Calculated properties

We ran rev-vdW-DF2 on the band of the Hf-C stretch of CH bonded to two C and Hf (mixed with the skeletal bend at CH bonded to two C and Hf; 2 modes per cell) at the reacting site after the step O-H* + HfCp2Me2 → O-Hf(C5H5)2Me* + CH4 on hydroxylated α-cristobalite SiO2(101) (single silanols, 4.9 OH/nm²) (1.6 nm² cell) (remark: such values missed their lab check in r2SCAN+rVV10; the product may have lower forms; less sure, as it couples to atoms that were held) and found that its harmonic vibrational frequency (intensity-weighted average) is 292 cm-1.